Simulation summary

DFT (PBEsol) predicts that In<sub>3</sub>GaAl<sub>3</sub>P<sub>7</sub> in R3m, No. 160 ((0001) biaxial strain, ε = +2%) has an electron effective mass of 0.13 m_e.
DFT-LDA gives ordered Cs<sub>1.5</sub>Rb<sub>0.25</sub>K<sub>0.25</sub>AgP in Cm, No. 8 (remark: doubtful) an electron effective mass of 0.38 m_e.
HISS gives InNiGaF<sub>6</sub> in P312, No. 149 an electron effective mass of 0.93 m_e.
DFT (r2SCAN) predicts that Sr<sub>3</sub>PbHf<sub>2</sub>O<sub>9</sub> in P-3m1, No. 164 has an electron effective mass of 0.55 m_e.
LDA (VWN) predicts that zincblende BeS in F-43m, No. 216 (+2% biaxial (001) strain at constant perpendicular cell length) has an electron effective mass of 0.37 m_e.
DFT (r2SCAN) gives HfSn2SiO8 in Pmmn an electron effective mass of 0.32 m_e.
hybrid DFT (HSE06) predicts that Cs<sub>2</sub>ZnSi in Cmcm, No. 63 (remark: doubtful) has an electron effective mass of 0.44 m_e.
DFT (r2SCAN) predicts that ordered Cd<sub>0.125</sub>Hg<sub>0.375</sub>Zn<sub>0.5</sub>Se in P3m1, No. 156 (remark: doubtful: the gap is so narrow that the bands may be inverted) has an electron effective mass of 0.04 m_e.
v2-sregTM predicts that SNF<sub>3</sub> in Pnma, No. 62 has an electron effective mass of 0.77 m_e.
DFT (PBEsol) gives ordered Hf<sub>0.75</sub>Ti<sub>0.25</sub>S<sub>2</sub> in R-3m, No. 166 an electron effective mass of 0.51 m_e.
GFN1-xTB (tight binding) gives cubic Si<sub>3</sub>N<sub>4</sub> (under uniaxial strain of -0.8% in the [110] direction) an electron effective mass of 1.05 m_e. When Si3N4 (amorphous) is measured, the electron mass is 0.5 m_e (film, approximate value).
DFT (PBEsol) gives Zn5CdGeO8 in Immm (on the lattice of Zn5CdSnO8) an electron effective mass of 0.19 m_e.
DFT (r2SCAN) predicts that Y2S3 in Fddd (+2% biaxial strain in the (001) plane, other dimensions held) has an electron effective mass of 0.52 m_e.
HLE16 predicts that ordered Mg<sub>0.25</sub>Cd<sub>0.5</sub>Zn<sub>0.25</sub>O in Pmm2, No. 25 has an electron effective mass of 0.21 m_e.
DFT-LDA gives C<sub>22</sub>H<sub>18</sub>N<sub>4</sub>O<sub>6</sub>S<sub>2</sub> in P2<sub>1</sub>/c, No. 14 (under uniaxial strain of +1.5% in the [100] direction) (remark: doubtful) an electron effective mass of 4.77 m_e.
DFT (PBEsol) predicts that Pb<sub>2</sub>SnTiO<sub>6</sub> in Fm-3m, No. 225 ((001) biaxial strain, ε = +2.25%) has an electron effective mass of 0.26 m_e.
PBEsol+D3(BJ) predicts that ordered Mg<sub>0.25</sub>Cd<sub>0.25</sub>Zn<sub>0.25</sub>Hg<sub>0.25</sub>S in Pmm2, No. 25 has an electron effective mass of 0.15 m_e.
DFT-LDA predicts that InAlP2 in P-4m2 (at 2 GPa) has an electron effective mass of 0.35 m_e.
DFT (r2SCAN) predicts that Sr<sub>2</sub>CoN<sub>2</sub>O<sub>8</sub> in C2/m, No. 12 (remark: doubtful) has an electron effective mass of 3.70 m_e.
DFT (r2SCAN) gives SrLu<sub>2</sub>HfO<sub>6</sub> in R-3, No. 148 ((0001) biaxial strain, ε = +1%) an electron effective mass of 0.46 m_e.
HLE17 predicts that orthorhombic Cu<sub>2</sub>CdGeS<sub>4</sub> (under uniaxial strain of +1.6% in the [001] direction) has an electron effective mass of 0.23 m_e.
r2SCAN+D3(BJ) predicts that Si<sub>2</sub>H<sub>4</sub>O<sub>2</sub>SSe in Pc, No. 7 (remark: doubtful) has an electron effective mass of 2.08 m_e.
HLE16 predicts that Sn<sub>2</sub>ZnO<sub>3</sub> in P2<sub>1</sub>/m, No. 11 has an electron effective mass of 0.65 m_e.
TASK predicts that C<sub>2</sub>H<sub>3</sub>N<sub>5</sub>O<sub>2</sub> in P2<sub>1</sub>2<sub>1</sub>2<sub>1</sub>, No. 19 (remark: doubtful) has an electron effective mass of 7.73 m_e.
PBEsol+D3(BJ) gives Ba2ZnO3 in Immm (-1% uniaxial strain along [100]) an electron effective mass of 0.54 m_e.
r2SCAN+rVV10 predicts that SnPtS<sub>4</sub> in P3m1, No. 156 ((0001) biaxial strain, ε = -2%) has an electron effective mass of 0.52 m_e.
DFT (PBEsol) gives ZnH<sub>12</sub>TeO<sub>9</sub> in R3, No. 146 an electron effective mass of 1.72 m_e.
r2SCAN+D3(BJ) predicts that C<sub>16</sub>H<sub>10</sub>ZnN<sub>4</sub>S<sub>4</sub> in C2, No. 5 (+2% biaxial (010) strain at constant perpendicular cell length) (remark: doubtful) has an electron effective mass of 2.63 m_e.
SCAN gives RbTaP2O8 in C2/m (+1.5% uniaxial strain along [001]) (remark: doubtful) an electron effective mass of 1.30 m_e.
rev-vdW-DF2 predicts that HgTl<sub>2</sub>PbBr<sub>4</sub> in C2/m, No. 12 ((100) biaxial strain, ε = -1.5%) has an electron effective mass of 0.32 m_e.
MS2 predicts that h-BN ((0001) biaxial strain, ε = -4.5%) has an electron effective mass of 0.53 m_e.
DFT (r2SCAN) predicts that SnMn2F6 in P-31m has an electron effective mass of 0.63 m_e.